Computed values

When the bond scission of adsorbed PF$_{2}$O that gives PF$_{2}$* and O* on rhodium (111) is calculated with rev-vdW-DF2 (remark: this method missed its lab check), the activation barrier from the adsorbed reactant is 1.41 eV.
We ran optB88-vdW//rev-vdW-DF2 on the bond scission of adsorbed CH$_{3}$C(CH)OH that gives CH$_{2}$C(CH)OH* and H* on ruthenium (10$\bar{1}$1) (remark: the same calculation in rev-vdW-DF2 missed its lab check) and found that its activation barrier from the adsorbed reactant is 0.64 eV.
When the reaction MoH(Cp)* → Mo(Cp)* + H* on Si-terminated tetragonal MoSi2(112) is calculated with optB88-vdW//rev-vdW-DF2 (remark: the same calculation in rev-vdW-DF2 missed its lab check), the activation barrier from the adsorbed reactant is 0.06 eV.
We ran rev-vdW-DF2 on the reaction CH3CHOH* → CH2CHOH* + H* on Mo(110) (remark: this method missed its lab check) and found that its activation barrier from the adsorbed reactant is 0.37 eV.
We ran RPBE//rev-vdW-DF2 on the decomposition of chemisorbed or physisorbed CH$_{3}$NC(CH$_{3}$)NCH to surface-bound CH$_{3}$NC(CH$_{3}$)NC and H on Al/Rh-terminated RhAl(110) and found that its activation barrier from the adsorbed reactant is 0.74 eV.
When Mo(OH)Cl$_{4}$* → MoOCl$_{4}$* + H* on the Mo/N-terminated β-Mo$_{2}$N(001) surface is calculated with optB88-vdW//rev-vdW-DF2 (remark: the same calculation in rev-vdW-DF2 missed its lab check), the activation barrier from the adsorbed reactant is 1.17 eV.
When the reaction SiClI* → SiI* + Cl* on Si-terminated Mo3Si(110) is calculated with optB88-vdW//rev-vdW-DF2 (remark: the same calculation in rev-vdW-DF2 missed its lab check), the activation barrier from the adsorbed reactant is 0.51 eV.
We ran r2SCAN+rVV10//rev-vdW-DF2 on SiH$_{2}$N(C(CH$_{3}$)(NCH(CH$_{3}$)$_{2}$))(CH(CH$_{3}$)$_{2}$)* dissociation on Si-terminated NiSi$_{2}$(111) (forming SiHN(C(CH$_{3}$)(NCH(CH$_{3}$)$_{2}$))(CH(CH$_{3}$)$_{2}$)* + H*) (remark: the same calculation in rev-vdW-DF2 missed its lab check) and found that its activation barrier from the adsorbed reactant is 0.70 eV.
We ran r2SCAN+rVV10//rev-vdW-DF2 on the decomposition of chemisorbed or physisorbed AlHI to surface-bound AlH and I on Al/Co-terminated CoAl(110) (remark: the same calculation in rev-vdW-DF2 missed its lab check; the slab's lower magnetic state isn't used) and found that its activation barrier from the adsorbed reactant is 0.62 eV.
When SiH$_{3}$CH$_{3}$* → CH$_{3}$* + SiH$_{3}$* over Ni-terminated δ-Ni$_{2}$Si (100) (b < a < c) is calculated with r2SCAN+rVV10//rev-vdW-DF2 (remark: the same calculation in rev-vdW-DF2 missed its lab check; it probably has a faster way to split; an earlier saddle may be higher), the activation barrier from the adsorbed reactant is 0.93 eV and the energy of the transition state relative to the gas-phase reactant is -1.17 eV.
We ran rev-vdW-DF2 on the decomposition of chemisorbed or physisorbed CH$_{3}$CHCH to surface-bound CH$_{2}$CHCH and H on Al/Ni-terminated NiAl(110) (remark: this method missed its lab check) and found that its activation barrier from the adsorbed reactant is 1.28 eV.
We ran r2SCAN+rVV10//rev-vdW-DF2 on the bond scission of adsorbed AlH$_{2}$Cl that gives AlH$_{2}$* and Cl* on iridium (111) (remark: the same calculation in rev-vdW-DF2 missed its lab check; a bond is so stretched that an adsorbate may be little more than its pieces; the barrier may be far too high, as the path may not begin at the reactant's lowest pose) and found that its activation barrier from the adsorbed reactant is 1.48 eV.
We ran r2SCAN+rVV10//rev-vdW-DF2 on the reaction CH2C* → CHC* + H* on Si-terminated ZrSi2(021) (axes c < a < b) (remark: the same calculation in rev-vdW-DF2 missed its lab check) and found that its activation barrier from the adsorbed reactant is 0.94 eV.
When the fragmentation of surface-bound RuCl(CO) into RuCl and CO adsorbates on Al-terminated RuAl(100) after preadsorption of 5.6 × 10¹⁴ I atoms/cm² (cell cross-section 1.07 nm^2) is calculated with r2SCAN+rVV10//rev-vdW-DF2 (remark: the same calculation in rev-vdW-DF2 missed its lab check on clean surfaces' barriers; the barrier may be too high, as the path starts above the reactants' lowest state; the saddle has no imaginary mode on a rigid slab; the surface itself rearranges), the activation barrier from the adsorbed reactant is 1.88 eV and the energy of the transition state less that on the clean surface, both relative to the gas is 0.78 eV.
We ran RPBE//rev-vdW-DF2 on the dissociation of adsorbed SiCl$_{2}$F$_{2}$ into adsorbed SiClF$_{2}$ and adsorbed Cl on the Si-terminated (021) surface of C49-TiSi$_{2}$ (indexed with a < c < b) (remark: the saddle is mainly another motion than the bond's breaking; the reactant is unbound in this method, so this means little) and found that its activation barrier from the adsorbed reactant is 0.84 eV.
We ran r2SCAN+rVV10//rev-vdW-DF2 on the decomposition of chemisorbed or physisorbed CHC to surface-bound C2 and H on Co/Si-terminated CoSi(100) (remark: the same calculation in rev-vdW-DF2 missed its lab check; the slab's lower magnetic state isn't used) and found that its activation barrier from the adsorbed reactant is 0.72 eV.
We ran optB88-vdW//rev-vdW-DF2 on RuCl(CO)* dissociation to RuCl* + CO* over the Ru/Si-terminated CsCl-type RuSi(110) slab (remark: the same calculation in rev-vdW-DF2 missed its lab check) and found that its activation barrier from the adsorbed reactant is 0.83 eV.
When the reaction CHCHCHC* → CHCHC* + CH* on Si-terminated TiSi(210) (axes b < c < a) is calculated with r2SCAN+rVV10//rev-vdW-DF2 (remark: the same calculation in rev-vdW-DF2 missed its lab check), the activation barrier from the adsorbed reactant is 1.78 eV.
We ran r2SCAN+rVV10//rev-vdW-DF2 on the bond scission of adsorbed CHCO that gives CCO* and H* on copper (111) (remark: the same calculation in rev-vdW-DF2 missed its lab check) and found that its activation barrier from the adsorbed reactant is 0.87 eV.
When the reaction SiO* → O* + Si* on Si-terminated CoSi$_{2}$(111) is calculated with RPBE//rev-vdW-DF2, the activation barrier from the adsorbed reactant is 1.04 eV and the energy of the transition state relative to the gas-phase reactant is -0.88 eV.
We ran rev-vdW-DF2 on AlI$_{2}$(ads) → AlI(ads) + I(ads) on Al-terminated Al$_{3}$Ti(110) (remark: this method missed its lab check; the top lies below the separated reactants or products) and found that its activation barrier from the adsorbed reactant is 0.25 eV.
When CH$_{3}$O(ads) → CH$_{3}$(ads) + O(ads) on Al-terminated Al$_{3}$Ta(110) is calculated with r2SCAN+rVV10//rev-vdW-DF2 (remark: the same calculation in rev-vdW-DF2 missed its lab check; a structure isn't fully relaxed), the activation barrier from the adsorbed reactant is 1.52 eV.
When the reaction AlH2(N(CH3)2)* → AlH2* + N(CH3)2* on Al-terminated θ-CuAl2(001) is calculated with RPBE//rev-vdW-DF2, the activation barrier from the adsorbed reactant is 0.82 eV and the energy of the transition state relative to the gas-phase reactant is -0.60 eV.
We ran rev-vdW-DF2 on the reaction Si2H6* → 2 SiH3* on Si-terminated MnP-type RhSi(011) (axes b < a < c) (remark: this method missed its lab check; the barrier may be far too high, as the path may not begin at the reactant's lowest pose; only an estimate, as no saddle converged) and found that its activation barrier from the adsorbed reactant is 0.63 eV and its energy of the transition state relative to the gas-phase reactant is -0.23 eV.